Simulation summary

At the PET-OMat-S (machine-learned potential) level, a neutral germanium-on-manganese antisite (GeMn) (site 3 of 3) in La2CuMn3Ge4 in P-4m2 (vs. pure elements, 30 atoms/cell) shows an E_f of 0.51 eV.
At the DFT (LDA) level, a neutral interstitial hydrogen atom (H(i)) in Zr3TiN4 in Cmmm (vs. pure elements, 32 atoms/cell) (remark: doubtful: it includes the strain energy of another functional's geometry) shows an E_f of 1.04 eV.
According to DFT (r2SCAN), a neutral vacant lead site (VPb) (site 4 of 4) in Pb7Se5Te2 in C2/m (vs. pure elements, 42 atoms/cell) has an E_f of 2.30 eV.
At the DFT (r2SCAN) level, a neutral native barium interstitial (Ba(i)) in BaIrZnIn in R3m (vs. pure elements, 32 atoms/cell) shows an E_f of 1.32 eV.
According to DFT-PBEsol, a neutral La vacancy in LaPtAs in P63/mmc (24-atom cell, from the pure elements) has an E_f of 4.86 eV.
According to DFT (r2SCAN), a neutral vacant nitrogen site (VN) in Ti2SnN in P63/mmc (vs. pure elements, 32 atoms/cell) has an E_f of 4.10 eV.
According to DFT (r2SCAN), a neutral vacant gallium site (VGa) (site 1 of 3) in In2Ga3P3As2 in R3m (vs. pure elements, 40 atoms/cell) (remark: doubtful) has an E_f of 3.37 eV.
At the hybrid DFT (HSE06) level, a neutral native barium interstitial (Ba(i)) in Ba2CaAu3Sn4 in P-4m2 (vs. pure elements, 30 atoms/cell) (remark: doubtful: it includes the strain energy of another functional's geometry) shows an E_f of 0.87 eV.
According to DFT (r2SCAN), a neutral La vacancy (9-fold site) in La8Ge5Te in I-4 (28-atom cell, from the pure elements) has an E_f of 1.97 eV.
According to DFT-PBEsol, a neutral vacant aluminum site (VAl) (next to 6 Al, 4 Rh and 4 Ru) in RuRh2NiAl4 in P4mm (vs. pure elements, 32 atoms/cell) (remark: doubtful) has an E_f of 3.97 eV.
According to DFT (r2SCAN), a neutral vacant tin site (Va(Sn)) in TiV5Sn2 in P-4m2 (vs. pure elements, 32 atoms/cell) has an E_f of 3.45 eV.
At the DFT (r2SCAN) level, a neutral interstitial hydrogen atom (H(i)) in Mg3Au2Zn2 in Cmmm (vs. pure elements, 28 atoms/cell) shows an E_f of 0.56 eV.
At the DFT-PBEsol level, a neutral vacant zinc site (VZn) (site 2 of 3) in CaMg2Zn9 in C2/m (vs. pure elements, 36 atoms/cell) shows an E_f of 0.56 eV.
At the hybrid DFT (HSE06) level, a neutral vacant rhodium site (VRh) in Hf2RhAu3 in P4mm (vs. pure elements, 24 atoms/cell) (remark: doubtful: it includes the strain energy of another functional's geometry) shows an E_f of 2.12 eV.
According to DFT (r2SCAN), a neutral vacant rubidium site (VRb) in Rb2TaSCl5 in I4mm (vs. pure elements, 36 atoms/cell) has an E_f of 5.34 eV.
According to TM, a neutral arsenic-on-aluminum antisite (AsAl) (next to 4 As) in In3Al3P2As4 in C222 (vs. pure elements, 24 atoms/cell) (remark: doubtful: it includes the strain energy of another functional's geometry) has an E_f of 2.37 eV.
According to DFT-PBEsol, a neutral vacant barium site (VBa) in BaInTaO5 in C2/c (vs. pure elements, 32 atoms/cell) has an E_f of 9.62 eV.
At the DFT (LDA) level, a neutral vacant potassium site (VK) in KTaO3 in R-3 (vs. pure elements, 40 atoms/cell) (remark: doubtful: it includes the strain energy of another functional's geometry) shows an E_f of 5.14 eV.
At the hybrid DFT (HSE06) level, a neutral vacant silicon site (VSi) in Ca5InSi2 in Fmmm (vs. pure elements, 32 atoms/cell) (remark: doubtful: it includes the strain energy of another functional's geometry) shows an E_f of 1.31 eV.
According to r2SCAN+D3(BJ), a neutral vacant selenium site (VSe) (next to 2 Al and 1 Sb) in AlSbSe4 in C2/m (vs. pure elements, 36 atoms/cell) (remark: doubtful: it includes the strain energy of another functional's geometry) has an E_f of 0.06 eV.
According to BEEF-vdW, a neutral aluminum-on-germanium antisite (AlGe) in Co2AlGe in Fm-3m (vs. pure elements, 32 atoms/cell) (remark: doubtful: it includes the strain energy of another functional's geometry) has an E_f of -1.28 eV.
According to DFT-PBEsol, a neutral vacant scandium site (VSc) in Sc2Rh5AlB2 in P4/mbm (vs. pure elements, 40 atoms/cell) has an E_f of 4.18 eV.
At the HSE06+D3(BJ) level, a neutral vacant selenium site (VSe) (site 1 of 2) in Hf2NbSe2Te4 in P3m1 (vs. pure elements, 36 atoms/cell) (remark: doubtful: it includes the strain energy of another functional's geometry) shows an E_f of 4.74 eV.
According to PET-OMAD-S (machine-learned potential), a neutral vacant zinc site (VZn) in La2RuZn3 in R-3m (vs. pure elements, 24 atoms/cell) has an E_f of 1.08 eV.
At the DFT-PBEsol level, a neutral native lanthanum interstitial (La(i)) in La2AuGa7 in P-4m2 (vs. pure elements, 30 atoms/cell) (remark: doubtful: the cell, or its vacuum, may be too small for this result) shows an E_f of 3.19 eV.
At the WC level, a neutral vacant germanium site (VGe) (site 6 of 6) in Ge6STe5 in P1 (vs. pure elements, 24 atoms/cell) (remark: doubtful: it includes the strain energy of another functional's geometry) shows an E_f of 0.53 eV.
According to DFT-PBEsol, a neutral vacant selenium site (VSe) (site 3 of 4) in CdZnSSe in R3m (vs. pure elements, 48 atoms/cell) has an E_f of 1.92 eV.
According to DFT-PBEsol, a neutral vacant strontium site (VSr) in SrCaSi in F-43m (vs. pure elements, 24 atoms/cell) has an E_f of 2.86 eV.
According to DFT (r2SCAN), a neutral vacant iron site (VFe) in cubic perovskite SrFeO3 (vs. pure elements, 35 atoms/cell) has an E_f of 5.80 eV.
According to r2SCAN+SOC, a neutral ruthenium-on-gallium antisite (RuGa) (11-fold site) in HfRuGa5 in P4/mmm (vs. pure elements, 28 atoms/cell) has an E_f of 0.55 eV.
At the DFT-PBEsol level, a neutral thallium-on-actinium antisite (TlAc) in AcYTl2Se4 in P2/m (vs. pure elements, 32 atoms/cell) shows an E_f of 4.92 eV.
According to r2SCAN+D3(BJ), a neutral S vacancy (site 3 of 7) in MgCd2Zn4S7 in Cm (28-atom cell, from the pure elements) has an E_f of 3.29 eV.